Simulation summary

Compound & Functional & Remark & Result \\
\hline
Pt$_{3}$Ge$_{2}$ (100)/NbP (103) stack & r²SCAN+rVV10 & - & work of separation 3.12 J/m²; shortest distance across 2.31 Å; contact potential 0.09 eV \\
Au$_{2}$O$_{3}$ (010)/As$_{2}$Te$_{3}$ (100) stack & r²SCAN+rVV10 & - & work of separation 1.40 J/m²; shortest distance across 1.88 Å; interface dipole 1.31 eV \\
ZrTe$_{3}$ (001)/NdCd (100) stack & r²SCAN+rVV10 & - & work of separation 2.09 J/m²; shortest distance across 3.16 Å; contact potential 1.99 eV \\
W$_{2}$C (010)/cubic GaN (110) stack & r²SCAN+rVV10 & this method failed a lab check: work of separation & work of separation 3.22 J/m² \\
cubic ZnS (110)/NbRuSb (110) stack & r²SCAN+rVV10 & - & work of separation 1.29 J/m²; shortest distance across 2.42 Å; interface dipole 0.38 eV \\
Fm-3m ScAs(100) on P63/mcm Nb5N6(0001) & r²SCAN+rVV10 & - & work of separation 1.67 J/m²; shortest distance across 2.67 Å; contact potential 0.88 eV \\
Pm-3m CoGa(110) on P42/mnm IrO2(100) & r²SCAN+rVV10 & - & work of separation 2.43 J/m²; shortest distance across 1.84 Å; contact potential -1.23 eV \\
VIr$_{3}$ (110)/AlP (110) stack & r²SCAN+rVV10 & this method failed a lab check: work of separation & work of separation 3.82 J/m² \\
rock salt-structured LiCl (001)–Al$_{3}$Sc (111) interface & r²SCAN+rVV10 & this method failed a lab check: a work of adhesion's change between two substrates & work of separation 0.27 J/m²; work of adhesion (at most twice the metal's surface energy) 0.27 J/m²; contact angle 145 degrees \\
CoSi (100)/Pt (100) stack & r²SCAN+rVV10 & - & work of separation 4.39 J/m²; shortest distance across 2.25 Å; contact potential -1.22 eV \\
P-4m2 AlGaAs2(100) [zincblende (110)] on R-3m Ba3P2O8(0001) & r²SCAN+rVV10 & - & work of separation 0.22 J/m²; shortest distance across 3.46 Å; interface dipole 0.36 eV \\
Cu$_{2}$CdSiTe$_{4}$ (001)/Ca$_{4}$P$_{2}$O (001) stack & r²SCAN+rVV10 & - & work of separation 0.83 J/m²; shortest distance across 2.23 Å; interface dipole 1.11 eV \\